formula  case  theory  total intrinsic atomic orbital charge on the outer waters [e]
[Cu(C2H4NO2)2(H2O)]⁰(aq)  square pyramidal, doublet, ligand bound by 2 amine N and 2 carboxyl O; ligand, in any protonation state: glycinate  ωB97M-V/SMD//B3LYP-D4 with 12 explicit outer waters  -0.17
aqueous [TiO(C4H6O6)(H2O)4]²⁺  octahedral, singlet, ligand bound by 1 carboxyl O, protonated at alcohol O ×2 and carboxyl O ×2; ligand, in any protonation state: L-tartrate  ωB97M-V/SMD//B3LYP-D4 with 12 explicit outer waters  0.67
[CrO2F2(H2O)]⁰(aq)  trigonal bipyramidal, singlet  ωB97M-V/SMD//B3LYP-D4 with 12 explicit outer waters  0.05
[Cu(C6H4N3)(H2O)]⁰(aq)  linear, singlet, ligand bound by 1 ring N; ligand, in any protonation state: benzotriazole  ωB97M-V/SMD//B3LYP-D4 with 12 explicit outer waters  -0.01
[Zn(C2H3O3)(H2O)4]⁺ in aqueous solution  octahedral, singlet, ligand bound by 1 alcohol OH and 1 carboxyl O, protonated at coordinated alcohol O; ligand, in any protonation state: glycolate  ωB97M-V/SMD//B3LYP-D4 with 12 explicit outer waters  0.34
aqueous [GaF3(H2O)3]  octahedral, singlet  ωB97M-V/SMD//B3LYP-D4 with 12 explicit outer waters  0.21
[Ni(NH3)2(OH)(H2O)3]⁺ in aqueous solution  octahedral, triplet  ωB97M-V/SMD//B3LYP-D4 with 12 explicit outer waters  0.02
aqueous [Mn(HO2)2(H2O2)(OH)(H2O)2]  octahedral, quintet, ligand bound by 2 O and 1 OH, protonated at O ×3 and coordinated O; ligand, in any protonation state: peroxide  ωB97M-V/SMD//B3LYP-D4 with 12 explicit outer waters  0.05
[Zr(O2)(H2O)6]²⁺(aq)  dodecahedral, singlet, ligand bound by 2 O; ligand, in any protonation state: peroxide  ωB97M-V/SMD//B3LYP-D4 with 12 explicit outer waters  0.62
aqueous-phase [Cu(C4H4O6)(H2O)2]−  roughly seesaw, singlet, ligand bound by 2 alcohol OH, protonated at coordinated alcohol O ×2; ligand, in any protonation state: L-tartrate  ωB97M-V/SMD//B3LYP-D4 with 12 explicit outer waters  -0.22
[Sr(NO3)(H2O)8]⁺ in aqueous solution  capped square antiprismatic, singlet, ligand bound by 1 O; ligand, in any protonation state: nitrate  ωB97M-V/SMD//B3LYP-D4 with 12 explicit outer waters  0.30
[PtCl2(OH)2(H2O)2]⁰(aq)  octahedral, singlet  ωB97M-V/SMD//B3LYP-D4 with 12 explicit outer waters  0.14
[Ru(HCO3)(OH)(H2O)4]⁺ in aqueous solution  octahedral, doublet, ligand bound by 1 O, protonated at O; ligand, in any protonation state: carbonate  ωB97M-V/SMD//B3LYP-D4 with 12 explicit outer waters  0.48
[Zn(C3H10N2)(H2O)4]²⁺(aq)  octahedral, singlet, ligand bound by 2 amine N; ligand, in any protonation state: 1,3-diaminopropane  ωB97M-V/SMD//B3LYP-D4 with 12 explicit outer waters  0.39
aqueous-phase [Co(HO2)3(H2O)3]−  octahedral, quartet, ligand bound by 3 O, protonated at O ×3; ligand, in any protonation state: peroxide  ωB97M-V/SMD//B3LYP-D4 with 12 explicit outer waters  -0.34
aqueous [Si(C3H3O4)(OH)3(H2O)]  trigonal bipyramidal, singlet, ligand bound by 1 carboxyl O, protonated at carboxyl O; ligand, in any protonation state: malonate  ωB97M-V/SMD//B3LYP-D4 with 12 explicit outer waters  0.19
aqueous [Cu(C4H2O4)(H2O)3]  square pyramidal, doublet, ligand bound by 2 carboxyl O; ligand, in any protonation state: maleate  ωB97M-V/SMD//B3LYP-D4 with 12 explicit outer waters  0.05
aqueous-phase [Mg(C6H5O7)(H2O)3]−  octahedral, singlet, ligand bound by 1 alcohol OH and 2 carboxyl O, protonated at coordinated alcohol O; ligand, in any protonation state: citrate  ωB97M-V/SMD//B3LYP-D4 with 12 explicit outer waters  -0.15
aqueous [Ag(C2H7NO)(H2O)]⁺  linear, singlet, ligand bound by 1 amine N, protonated at alcohol O; ligand, in any protonation state: ethanolamine  ωB97M-V/SMD//B3LYP-D4 with 12 explicit outer waters  0.21
aqueous-phase [TiF4(H2O)2]−  octahedral, doublet  ωB97M-V/SMD//B3LYP-D4 with 12 explicit outer waters  -0.07
[TiF6]2− in water  octahedral, singlet  ωB97M-V/SMD//B3LYP-D4 with 12 explicit outer waters  -0.37
aqueous [In(C2H3O2)(H2O)5]²⁺  capped trigonal prismatic, singlet, ligand bound by 2 carboxyl O; ligand, in any protonation state: acetate  ωB97M-V/SMD//B3LYP-D4 with 12 explicit outer waters  0.73
[La(SO4)(H2O)7]⁺ in aqueous solution  capped square antiprismatic, singlet, ligand bound by 2 sulfuryl O; ligand, in any protonation state: sulfate  ωB97M-V/SMD//B3LYP-D4 with 12 explicit outer waters  0.26
aqueous [Fe(NH3)6]²⁺  octahedral, quintet  ωB97M-V/SMD//B3LYP-D4 with 12 explicit outer waters  0.14